BaGa12O19 (P63mc); r2SCAN; occupation n_2p per O atom 5.0; occupied O 2p band centre relative to the VBM -2.43 eV
potassium sodium indium bromide (K2NaInBr6) (P2_1/c, no. 14); r2SCAN+rVV10; Bader partial charge averaged over K sites 0.86 e; Bader partial charge averaged over Na sites 0.87 e; Bader partial charge averaged over In sites 1.55 e; Bader partial charge averaged over Br sites -0.69 e
C17H15CdNO6 (C2/c, no. 15); r2SCAN+rVV10 shifted to the HSE06 gap; static refractive index n(0) 1.77; clamped-ion dielectric permittivity ε(∞) 3.13; index of refraction n for 589 nm light 1.82; birefringence in the long-wavelength limit 0.377; optical anisotropy Δn (589 nm) 0.435; Abbe number 22
iron tin ruthenium oxide (FeSnRuO6) (P4_2nm, no. 102); r2SCAN+U; C11 251 GPa; C12 188 GPa; C13 154 GPa; C33 437 GPa; C44 102 GPa; C66 193 GPa
thallium cerium dysprosium selenide (Tl2CeDySe4) (P2/m, no. 10); r2SCAN+rVV10; E_f -1.6 eV/atom
copper aluminum selenide (CuAl3Se5) (P1, no. 1); HSE06; calculated E_g^dir 2.81 eV; calculated fundamental gap including spin–orbit effects 2.78 eV
Ca3CoIn3Sn2 (P-62m); r2SCAN; largest local spin moment inside an integration sphere 1.36 μB
LaRu4Bi12 (Im-3); r2SCAN+rVV10; E_f -0.1 eV/atom